Task: estimate the rev-vdW-DF2 result for the reaction CH3NC(CH)O* → CH3NC(C)O* + H* on Ru(10-11).
Answer: breaking C-H bond distance at the TS 1.49 Å, imaginary frequency of the transition state (magnitude, rigid slab) 730 cm-1, q_Bader(ads) at the TS -0.95 e and change in forward activation energy on including zero-point energy -0.18 eV

Task: estimate the transition-state theory on r²SCAN+rVV10 (no better than guessing on published processes) result for the initial uptake of bis(2,4-dimethylpentadienyl)ruthenium with no inhibitor on bare Ru(0001) versus amorphous SiO2 with 4.1 OH per nm² (precursor at 10 Pa) (remark: this method missed its lab check on sticking probabilities; first steps on ideal surfaces, not a film's selectivity; one patch of a glass that a learned potential made; the slab has a lower form; this approach missed its lab check on selectivity; uptake on Ru(0001) may be too high; uptake on SiO2 is rough).
Answer: lg of the substrate-to-substrate uptake rate ratio, Ru(0001) divided by SiO2, T = 150 °C 9.6, lg of the substrate-to-substrate uptake rate ratio, Ru(0001) divided by SiO2, T = 250 °C 7.8 and lg of the substrate-to-substrate uptake rate ratio, Ru(0001) divided by SiO2, T = 350 °C 7.3

Q: What does r²SCAN+rVV10 give for an O vacancy near the interface of orthorhombic Hf0.5Zr0.5O2(100) on amorphous SiO2 (1.8 Å into the orthorhombic Hf0.5Zr0.5O2 from interface 1, total charge 0, reaction: the O vacancy + H2 → 2 H on its cations) (remark: one path at one site in one model; not checked against measurements)?
A: The relative energy of the initial state (zero: separated neutral site and H2 gas molecule) is -0.04 eV, the transition-state energy, ETS, with the bare neutral site and H2 in the gas phase as the energy zero is 0.35 eV and the energy of the final state with respect to the neutral site plus free H2 is -1.18 eV.

Task: estimate the r²SCAN+rVV10 result for the reaction SnH4(g) → SnH3* + H* (dissociative adsorption) at two bonded surface atoms (bare Ge and bare Ge) on otherwise H-covered Ge(110) (1.36 nm² cell) (remark: not checked against measurements).
Answer: pre-reaction adsorption energy, negative when bound -0.48 eV and reaction energy relative to the separated reactants -2.00 eV

Q: What does r²SCAN+rVV10 give for B2H6 adsorbed on dried amorphous SiO2, with strained, exposed Si and 1.4 free OH per nm² (1.45 nm² cell) (remark: one patch of a glass that a learned potential made; the slab has a lower form)?
A: The Δμz of the cell on adsorption, with z along the outward normal and positive meaning positive end outward is 0.03 e Å, the zero-point energy (ZPE) contribution to the adsorption energy is 0.02 eV and the harmonic-limit adsorption entropy at 250 °C, 1 bar is -113 J/(mol K).

Q: What does HSE06 on r²SCAN+rVV10 geometries give for wurtzite AlN with 33.3% Lu on the cation sublattice ((0001) film, equibiaxial strain +1%, one SQS realization, cell contents Al32Lu16N48) (remark: this method missed its lab check)?
A: The calculated bandgap energy (counting any defect levels) is 4.2 eV.

Task: estimate the r2SCAN result for C11b WSi2 with Mo substituted on W sites at the (112)[1-10] symmetric tilt grain boundary (lowest-energy site, one solute atom per 0.82 nm²).
Answer: distance from the Mo solute to the nearest Si atom 2.45 Å, distance from the Mo solute to the nearest W atom 3.16 Å, Bader charge of the molybdenum solute 0.20 e and V_Voronoi of the Mo solute 14.5 Å³

Task: estimate the r2SCAN result for a Zn atom (bonded to 4 O at 1.95 to 2.03 Å) in amorphous In-Ga-Zn-O (In:Ga:Zn = 2:1:2) (quenched structure 4, no defects) (remark: such values missed their lab check; a learned potential made the glass).
Answer: QCC C_Q for Zn-67 -17.7 MHz and EFG asymmetry parameter η 0.22

Q: What does optB88-vdW//rev-vdW-DF2 give for the NiSi(010) surface step CH3NCH2(ad) → CH3NCH(ad) + H(ad) (Ni/Si-terminated, cell edges b < a < c) (remark: not checked against measurements)?
A: The ΔEr (each adsorbed species calculated separately) is 0.20 eV.

Task: estimate the HSE06 (partly with r²SCAN force constants) + T-matrix and Boltzmann transport result for a tellurium atom occupying an arsenic lattice site (Te_{As}) in zinc-blende InAs (1E20 defects/cc, defect charge +1, free-carrier scattering off) (remark: the same calculation in r2SCAN missed its lab check on dopants that give free carriers; the defect's scattering is probably a little low).
Answer: average inverse phonon lifetime due to defects at 0.5 THz 0.026 ns⁻¹, average inverse phonon lifetime due to defects at 1 THz 1.3 ns⁻¹, average inverse phonon lifetime due to defects at 1.5 THz 25 ns⁻¹ and average inverse phonon lifetime due to defects at 2 THz 12 ns⁻¹

Task: estimate the r²SCAN ΔSCF on r²SCAN+rVV10 geometries result for a C atom (in C5O5W; bonded to O and W, and to Cu of the surface; one of 2 alike) of reacted W(CO)6 (split into C5O5W (on Cu) and CO (on Cu)) on bare Cu(111) (coverage 1.14 per nm²) (remark: its lab check passed, but had no case like this; other products may be lower).
Answer: C 1s core-level binding energy relative to EF (calibrated against one experimental peak) 285.99 eV

Q: What does HSE06 ΔSCF on r²SCAN+rVV10 geometries give for an O atom (in C4H12HfO4; bonded to C and Hf, and to Si of the surface; one of 2 alike) of reacted Hf(OMe)4 (turned into C4H12Cl2HfO4 (with Cl2 from the slab, on Si)) on Cl-terminated Si(100)-(2×1) (one Cl per dimer atom) (at a coverage of 0.85/nm²) (remark: not checked against measurements; other products may be lower)?
A: The O 1s core-level shift with respect to O bound to C and Hf in gaseous hafnium tetramethoxide is 1.04 eV.

Task: estimate the r²SCAN-D4//rev-vdW-DF2 result for solid C4H9F3Ge (SMILES [CH3][Ge]([CH3])([CH3])[C](F)(F)F) (molecular crystal, space group P21/m, 2 formula units per primitive cell, hypothetical packing copied from the Si analogue) (remark: the same calculation in rev-vdW-DF2 missed its lab check on differences between like compounds).
Answer: electronic sublimation energy (no vibrational corrections) 51.4 kJ mol⁻¹, subl. enthalpy (298 K) 46.0 kJ mol⁻¹ and van der Waals (D4) contribution to the static-lattice sublimation energy 27.7 kJ mol⁻¹

Task: estimate the r²SCAN+rVV10 result for the reaction Si2H6(g) → SiH3* + SiH3* (dissociative adsorption) at the two atoms of one dimer (bare Si and bare Si) on hydrogen-covered Si(001)-(2×1) surface, apart from the reaction site, with one phosphorus atom in the nearest equivalent top-layer site that has no bond to the reaction site (no P–H bond, A = 2.36 nm²).
Answer: zero-point energy correction to the activation energy from the adsorbed state -0.07 eV, ZPE(TS) − ZPE(separated reactants) -0.04 eV, zero-point correction to E_ads before reaction 0.03 eV and ZPE(product) − ZPE(separated reactants) 0.05 eV

Task: estimate the r²SCAN on r²SCAN+rVV10 geometries result for a Co atom (bonded to 5 C; one of 2 alike) of intact adsorbed dicobalt hexacarbonyl tert-butylacetylene on pristine rhodium (111) substrate (at a coverage of 1.01/nm²) (remark: at best metastable, as a reacted form is lower).
Answer: atoms-in-molecules (AIM) charge on Co in the ground state 0.55 e, net Bader charge of the core-ionized cobalt atom, core-hole charge included 0.40 e and change in adsorbate Bader electron population from the ground state to the core-hole state (overestimates electron transfer) 0.97

Q: What does rev-vdW-DF2 give for CH3NH2* dissociation to CH3NH* + H* over Si-terminated HfSi(210) (lattice constants b < c < a)?
A: The breaking N-H bond distance at the TS is 1.52 Å, the imaginary frequency of the transition state (magnitude, rigid slab) is 1173 cm-1, the q_Bader(ads) at the TS is -0.51 e and the change in forward activation energy on including zero-point energy is -0.22 eV.

Q: What does HSE06 give for Ru on Ge's site in alpha-quartz GeO2 (P3121) (remark: less sure for a partly filled d or f shell; a charge may not be stable; the host's gap may be too narrow)?
A: The charge-state transition level (−1/−2) referenced to the VBM is 5.62 eV and the charge-state transition level (−1/−2) under the CBM is 0.23 eV.

Q: What does RPBE-D3//r²SCAN+rVV10 give for SiF4 adsorbed on a free monolayer of h-BN (coverage 0.74 per nm², intact) (remark: not checked against measurements)?
A: The adsorbate binding energy Eb (more negative = stronger binding) is -0.19 eV.

Task: estimate the PBE0-D3(BJ)//ωB97X-D3(BJ) result for the gas-phase dipolar dissociation e⁻ + Si2HCl5 → SiCl3⁻ + SiHCl2⁺ + e⁻ (parent molecule: pentachlorodisilane) (remark: not checked against measurements).
Answer: thermochemical threshold at 0 K 8.25 eV

Q: What does r²SCAN+rVV10 give for a full inhibitor layer of ethanol (bound by EtOH → C2H5O* + ½ H2) on TiN (100), bare (in-plane cell area 1.78 nm², areal density of 6.7 molecules/nm²) (remark: this method missed its lab check on layers' densities and losses)?
A: The mean energy of reaction per molecule is -1.51 eV and the reaction energy for refilling the vacancy left by the most weakly bound molecule is -1.42 eV.

Q: What does r2SCAN give for germanium (space group Fd-3m) with a substitutional gallium concentration of 1.4×10²¹ atoms/cm³ (3.12 at.%) (periodic dopant array, charge state q = 0, cell fixed to the undoped r2SCAN lattice, local symmetry -43m) (remark: not checked against measurements)?
A: The mean NN distance dNN of Ga is 2.436 Å, the deviation of the gallium position from the ideal site is 0.00 Å and the mean NN distance dNN of the replaced atom (undoped host) is 2.458 Å.

Q: What does r²SCAN+rVV10 give for wurtzite AlN with 25% Gd on the cation sublattice (fully relaxed Al36Gd12N48 supercell, one special quasi-random structure) (remark: not checked against measurements)?
A: The a lattice parameter is 3.287 Å and the lattice parameter c is 5.167 Å.

Task: estimate the optB88-vdW on rev-vdW-DF2 geometries result for an ordered monolayer of the thiol C12H10S (R-SH → RS* + H*, R = biphenyl-4-yl, H* on a surface anion) on bare α-Al2O3(0001) (2.56 molecules per nm², 1 per cell) (remark: not checked against measurements).
Answer: reaction energy per molecule relative to the uncoated surface and gas-phase molecules (negative = favorable) -2.21 eV

Task: estimate the transition-state theory on rev-vdW-DF2//r²SCAN+rVV10 result for the reaction Mo(C6H6)2 → C12H11Mo* + H* (by C-H scission) at a full inhibitor layer of aniline (bound by aniline → C6H6N* + ½ H2; 2.0 per nm²), less one molecule per cell, on clean (110) surface of tungsten (A = 1.48 nm², P = 10 Pa) (remark: not checked against measurements; an unconfirmed saddle; with estimated vibrations).
Answer: Arrhenius activation energy at 250 °C, relative to the adsorbed state 0.08 eV, lg(k/s⁻¹) for the reaction starting from the adsorbed state, 250 °C 12.4 and log10 of the back-reaction rate constant in s⁻¹ at 250 °C 4.4

Task: estimate the transition-state theory on PBE0-D3(BJ) result for the gas-phase reaction Y(OEt)3 → Y(OH)(OEt)2 + C2H4 (remark: not checked against measurements).
Answer: log10 k∞ (s⁻¹) at 200 °C -17.1, log10 k∞ (s⁻¹) at 300 °C -11.8 and log10 k∞ (s⁻¹) at 400 °C -8.0

Q: What does PBEsol + Landauer transport give for N at the asymmetric 52.2° grain boundary (3 -4 0)/(2 -11 10) (Σ75) in bcc Mo (lowest arrangement found, 5.37 solute atoms per nm²) (remark: the same calculation in r2SCAN missed its lab check on pure metals' clean boundaries)?
A: The excess specific resistance relative to the clean boundary is 0.194 fΩ m², the specific resistance is 1.10 fΩ m², the mean electron reflectivity seen from the (3 -4 0) grain is 57.5 %, the mean electron reflectivity seen from the (2 -11 10) grain is 56.9 % and the Landauer G/A is 0.5202 ×10¹⁵ S/m².

Q: What does LAK on r²SCAN geometries give for a Zn atom (bonded to 4 O; 3.39 Å from the defect) at interstitial H (charge -1; as H on metal; nearest metals Ga at 1.6 Å, Ga at 2.2 Å, Ga at 3.0 Å, Zn at 3.1 Å and Zn at 3.3 Å) in a-GaZnO (Ga:Zn = 1:1) (remark: such values missed their lab check; a learned potential made the glass; usually not the lowest form at this charge)?
A: The QCC C_Q for Zn-67 is -22.4 MHz.

Q: What does HSE06 on r²SCAN geometries give for an O atom (bonded to 2 Ga and 2 Zn at 1.87 to 2.38 Å) in a-GaZnO (Ga:Zn = 1:2) (quenched structure 2, no defects) (remark: such values missed their lab check; a learned potential made the glass)?
A: The oxygen-17 quadrupolar coupling C_Q is 3.87 MHz.

Task: estimate the rev-vdW-DF2 result for the (110) surface of CuAl (C2/m) (outer planes as cut: Al/Cu/Al/Cu at depths of 0.0/0.5/0.8/1.0 Å, axes: 12.1 × 4.1 × 6.9 Å) (remark: not checked against measurements).
Answer: E_vac − EF 4.6 eV

Task: estimate the r²SCAN+rVV10 result for Y-doped, O-deficient tetragonal Hf0.5Zr0.5O2 (P42/nmc) with Y on 6.25% of cation sites and compensating vacancies on 1.56% of O sites (polar-phase (001) in-plane lattice, ε∥ = -1%, this phase in its lowest-energy epitaxial orientation, single quasirandom Hf15Zr15Y2O63 supercell).
Answer: effective coordination number of O 3.4 and mean bond length around O 2.151 Å

Task: estimate the rev-vdW-DF2 result for SiClF(ads) on NiSi2(111) with Si termination.
Answer: q_Bader(ads) -0.11 e, adsorbate-induced work function change, one adsorbate per 1.15 nm² 0.42 eV and harmonic ν_max of the adsorbate 799 cm-1

Q: What does r²SCAN+rVV10 give for BCl3 adsorbate on a clean AlN(10-10) substrate (coverage 1.08 per nm², reacted: split into BCl2 (on Al and N) and Cl (on Al), 1 B-Cl bond opened) (remark: not checked against measurements; other products may be lower)?
A: The reactive adsorption energy relative to the gas-phase molecule (negative = exothermic) is -3.95 eV.